Simulation summary

Formula & Symmetry & System & Functional & Result \\
\hline
CoNi$_{3}$S$_{2}$Se$_{2}$ & Cmm2 & (1,1) superlattice & PBEsol & shear modulus (Hill average) 24.98 GPa; Young's modulus (Hill average) 65.26 GPa; highest zone-centre vibration of the computed cell 359.7 cm⁻¹; Poisson's ratio (Hill average) 0.306; longitudinal speed of sound in a polycrystal 3.971 km/s; transverse speed of sound in a polycrystal 2.098 km/s \\
Fe$_{4}$TaZn & F$\bar{4}$3m & - & PBEsol & shear modulus (Hill average) 104.6 GPa; Young's modulus (Hill average) 270.8 GPa; elastic constant C11 340.4 GPa; elastic constant C12 159.0 GPa; elastic constant C44 115.1 GPa; Poisson's ratio (Hill average) 0.294 \\
GaHgInS$_{4}$ & P2 & (2,2) superlattice & PET-OMat-S (machine-learned potential) & shear modulus (Hill average) 18.09 GPa; Young's modulus (Hill average) 45.50 GPa; Poisson's ratio (Hill average) 0.258; longitudinal speed of sound in a polycrystal 3.402 km/s; transverse speed of sound in a polycrystal 1.944 km/s; elastic Debye temperature 218.6 K \\
MgO$_{2}$Zn & P4/mmm & (1,1) superlattice & PET-OMat-S (machine-learned potential) & shear modulus (Hill average) 86.56 GPa; Young's modulus (Hill average) 218.4 GPa; Poisson's ratio (Hill average) 0.262; longitudinal speed of sound in a polycrystal 7.265 km/s; transverse speed of sound in a polycrystal 4.128 km/s; elastic Debye temperature 635.3 K \\
CsRbCd$_2$SbBi & Pmm2 & (1+1) SL & PET-OMat-S (machine-learned potential) & shear modulus (Hill average) 9.17 GPa; Young's modulus (Hill average) 23.17 GPa; Poisson's ratio (Hill average) 0.263; longitudinal speed of sound in a polycrystal 2.256 km/s; transverse speed of sound in a polycrystal 1.280 km/s; elastic Debye temperature 125.8 K \\
HfN$_{2}$Zr & P6$_{3}$/mmc & - & PET-OMat-S (machine-learned potential) & shear modulus (Hill average) 159.1 GPa; Young's modulus (Hill average) 389.9 GPa; elastic constant C11 452.4 GPa; elastic constant C12 136.5 GPa; elastic constant C13 129.0 GPa; elastic constant C33 436.4 GPa \\
AsS$_{2}$Sc$_{3}$ & Immm & - & PET-OMat-S (machine-learned potential) & shear modulus (Hill average) 53.16 GPa; Young's modulus (Hill average) 134.0 GPa; Poisson's ratio (Hill average) 0.260; longitudinal speed of sound in a polycrystal 6.373 km/s; transverse speed of sound in a polycrystal 3.628 km/s; elastic Debye temperature 451.8 K \\
Cd$_{2}$Nb$_{4}$TiZr & Pmmm & (2,2) superlattice & SevenNet-l3i5 (machine-learned potential) & shear modulus (Hill average) 27.58 GPa; Young's modulus (Hill average) 77.80 GPa; Poisson's ratio (Hill average) 0.411; longitudinal speed of sound in a polycrystal 4.791 km/s; transverse speed of sound in a polycrystal 1.866 km/s; elastic Debye temperature 234.9 K \\
AlCoGe & Pnma & - & PET-OMat-S (machine-learned potential) & shear modulus (Hill average) 64.78 GPa; Young's modulus (Hill average) 164.0 GPa; highest zone-centre vibration of the computed cell 368.1 cm⁻¹; Poisson's ratio (Hill average) 0.266; longitudinal speed of sound in a polycrystal 5.820 km/s; transverse speed of sound in a polycrystal 3.287 km/s \\
Au$_{2}$GaHf$_{2}$In & R3m & (2,2) superlattice & r2SCAN & shear modulus (Hill average) 58.50 GPa; Young's modulus (Hill average) 152.9 GPa; Poisson's ratio (Hill average) 0.307; longitudinal speed of sound in a polycrystal 4.130 km/s; transverse speed of sound in a polycrystal 2.180 km/s; elastic Debye temperature 262.9 K \\
Al$_{4}$IrLu$_{2}$Ni & Amm2 & (1,1) superlattice & MACE-MPA-0 (machine-learned potential) & shear modulus (Hill average) 54.09 GPa; Young's modulus (Hill average) 138.7 GPa; highest zone-centre vibration of the computed cell 351.2 cm⁻¹; Poisson's ratio (Hill average) 0.282; longitudinal speed of sound in a polycrystal 4.619 km/s; transverse speed of sound in a polycrystal 2.543 km/s \\
CdSe$_{2}$Zn & R3m & (1,1) superlattice & PBEsol & shear modulus (Hill average) 20.24 GPa; Young's modulus (Hill average) 54.30 GPa; Poisson's ratio (Hill average) 0.341; longitudinal speed of sound in a polycrystal 3.899 km/s; transverse speed of sound in a polycrystal 1.914 km/s; elastic Debye temperature 218.2 K \\